First-principles data

Crystal & Symmetry & System & Method & Result \\
\hline
rutile GeO2 & P42/mnm & In on Ge's site & HSE06 & distance from the In atom to its nearest neighbour, O (charge 0) 2.02 Å; displacement of the In atom from the lattice site (charge 0) 0.09 Å; distance from the In atom to its nearest neighbour, O (charge -1) 2.06 Å; displacement of the In atom from the lattice site (charge -1) 0.00 Å \\
ordered Hf$_{0.5}$Zr$_{0.5}$O$_2$ & P$\bar{1}$, No. 2 & $\mathrm{In_{Hf}}$, atomically ordered alloy & HSE06 & distance from the In atom to its nearest neighbour, O (charge +2) 2.07 Å; displacement of the In atom from the lattice site (charge +2) 0.29 Å; distance from the In atom to its nearest neighbour, O (charge +1) 2.08 Å; displacement of the In atom from the lattice site (charge +1) 0.22 Å; distance from the In atom to its nearest neighbour, O (charge -1) 2.10 Å; displacement of the In atom from the lattice site (charge -1) 0.05 Å \\